Simulation summary

compound	space group	system	functional	surface energy [J m⁻²]
MnPd3Ge2	#62	(110) slab	r²SCAN	1.23